the reaction RuCl4* → RuCl3* + Cl* on Ru(0001) precovered with 5.9 Cl per nm², 1.02 nm² cell | optB88-vdW//rev-vdW-DF2 (remark: the same calculation in rev-vdW-DF2 missed its lab check on clean surfaces' barriers; the barrier may be too high, as the path starts above the reactants' lowest state; any barrier to entering the layer is left out; only an estimate, as no saddle converged) | E$_{a}$,app (from the gas-phase reactant): -2.40 eV
dissociation of adsorbed Si$_{2}$H$_{6}$ into adsorbed SiH$_{3}$SiH$_{2}$ and H on F-covered, Si-terminated tetragonal MoSi$_{2}$(112) (16.9 F nm⁻²), cell cross-section 1.24 nm^2 | r2SCAN+rVV10//rev-vdW-DF2 (remark: the same calculation in rev-vdW-DF2 missed its lab check on clean surfaces' barriers; the layer has a lower arrangement that the search missed; the surface itself rearranges; the layer rearranges into a higher form than its reference, and a lower one may exist; may include a further rebuilding of the surface) | E$_{a}$,app (from the gas-phase reactant): 0.79 eV | ΔE$_{TS}$ relative to the clean surface (gas-phase reference for both): 0.74 eV
the reaction IrCp(CO)2* → Ir(CO)2* + (Cp)* on Ir(111) precovered with 1.2 (Cp) per nm², 1.61 nm² cell | r2SCAN+rVV10//rev-vdW-DF2 (remark: the same calculation in rev-vdW-DF2 missed its lab check on clean surfaces' barriers) | E$_{a}$,app (from the gas-phase reactant): -3.31 eV | ΔE$_{TS}$ relative to the clean surface (gas-phase reference for both): 0.37 eV
the reaction SiH3CH3* → CH3* + SiH3* on Si-terminated Mo3Si(110) precovered with 7.4 CH3 per nm², 1.35 nm² cell | rev-vdW-DF2 (remark: this method missed its lab check on clean surfaces' barriers; the layer has a lower arrangement that the search missed; the layer rearranges into a higher form than its reference, and a lower one may exist) | E$_{a}$,app (from the gas-phase reactant): 0.56 eV | ΔE$_{TS}$ relative to the clean surface (gas-phase reference for both): 1.10 eV
the reaction PtCl2(CO)2* → PtCl(CO)2* + Cl* on Si-terminated PtSi(011) (axes b < a < c) precovered with 15.8 Si per nm², 1.58 nm² cell | r2SCAN+rVV10//rev-vdW-DF2 (remark: the same calculation in rev-vdW-DF2 missed its lab check on clean surfaces' barriers; the barrier may be too high, as the path starts above the reactants' lowest state; the saddle has no imaginary mode on a rigid slab; the search may have missed a lower arrangement of the layer; the saddle is mainly another motion than the bond's breaking) | E$_{a}$,app (from the gas-phase reactant): -1.04 eV
CH$_{3}$CH(CH$_{3}$)OH* → CH$_{3}$CH(CH$_{3}$)O* + H* on Rh(111) precovered with 6.0 Cl/nm², cell cross-section 1.01 nm^2 | r2SCAN+rVV10//rev-vdW-DF2 (remark: the same calculation in rev-vdW-DF2 missed its lab check on clean surfaces' barriers; any barrier to entering the layer is left out; the slab's lower magnetic state isn't used) | E$_{a}$,app (from the gas-phase reactant): 0.14 eV
reaction Al(CH3)3* → Al(CH3)2* + CH3* on Al/Sc-terminated Al3Sc(111) precovered with 2.5 (MeCp) per nm², cell cross-section 2.03 nm^2 | RPBE//rev-vdW-DF2 (remark: the surface itself rearranges; the layer rearranges into a higher form than its reference, and a lower one may exist; may include a further rebuilding of the surface; any barrier to entering the layer is left out) | E$_{a}$,app (from the gas-phase reactant): 1.53 eV
Si$_{3}$H$_{8}$* → SiH$_{3}$SiH$_{2}$* + SiH$_{3}$* on NbSi$_{2}$(10$\bar{1}$2) with Si termination and a CH$_{3}$O precoverage of 7.8 per nm², cell cross-section 1.53 nm^2 | RPBE//rev-vdW-DF2 (remark: the surface itself rearranges; only an estimate, as no saddle converged) | E$_{a}$,app (from the gas-phase reactant): 2.96 eV
MoCl$_{4}$* → MoCl$_{3}$* + Cl* on Mo(321) precovered with 5.4 Al/nm², cell cross-section 1.11 nm^2 | optB88-vdW//rev-vdW-DF2 (remark: the same calculation in rev-vdW-DF2 missed its lab check on clean surfaces' barriers) | E$_{a}$,app (from the gas-phase reactant): -4.44 eV | ΔE$_{TS}$ relative to the clean surface (gas-phase reference for both): 1.38 eV
the reaction SiH2Cl2* → SiHCl2* + H* on Si-terminated C54-TiSi2(111) precovered with 5.9 I per nm², 1.36 nm² cell | r2SCAN+rVV10//rev-vdW-DF2 (remark: the same calculation in rev-vdW-DF2 missed its lab check on clean surfaces' barriers; the layer has a lower arrangement that the search missed; the surface itself rearranges; counts from the reactant's rearranged layer; the top may be too high, as its layer is in a higher form than the reactant's) | E$_{a}$,app (from the gas-phase reactant): 0.70 eV
Si$_{3}$H$_{8}$* dissociation into SiH$_{3}$SiHSiH$_{3}$* and H* on Si-terminated NiSi$_{2}$(111) with 15.6 preadsorbed Ni atoms per nm², cell cross-section 1.15 nm^2 | r2SCAN+rVV10//rev-vdW-DF2 (remark: the same calculation in rev-vdW-DF2 missed its lab check on clean surfaces' barriers; the barrier may be far too high, as the path may not begin at the reactant's lowest pose) | E$_{a}$,app (from the gas-phase reactant): -3.32 eV
SiH$_{2}$I$_{2}$* → SiHI$_{2}$* + H* over Si-terminated tetragonal WSi$_{2}$(112) in the presence of 6.4 CH per nm², cell cross-section 1.24 nm^2 | RPBE//rev-vdW-DF2 (remark: the surface itself rearranges; the layer rearranges into a higher form than its reference, and a lower one may exist; any barrier to entering the layer is left out; the saddle is mainly another motion than the bond's breaking) | E$_{a}$,app (from the gas-phase reactant): 1.06 eV